Simulation summary

Calculations on the complex formed by a Si dopant on an Al site and a Li dopant on an Al site in aluminum nitride (AlN) (charge 0, spin 1/2, about C1 symmetry, nucleus: N with 4 Al at 1.89 to 1.90 Å, 2.88 Å from the atom with the most spin) with DFT-HSE06 yield a nitrogen-14 hyperfine interaction tensor eigenvalue closest to zero of 1.23 MHz, a nitrogen-14 hyperfine interaction tensor eigenvalue with the middle absolute value of 1.27 MHz, a principal ¹⁴N hyperfine coupling constant of largest magnitude of 8.65 MHz and a core polarisation term of the ¹⁴N isotropic HFCC of -2.29 MHz.